Compound	Symmetry	Functional	Remark	Result
O₆ScSr₂Ta	C2/m, monoclinic	HSE06	-	electronic dielectric constant 4.04; RI 2.01; birefringence δ 0.012; electronic zero-frequency reflectivity R(0) 0.112; high-frequency polarizability α_∞ 15.7 Å³ per formula unit
O₂Rb₂Sn	P2₁2₁2₁, orthorhombic	r²SCAN	signs depend on the cell's orientation	second-order nonlinear coefficient d14 1.84 pm/V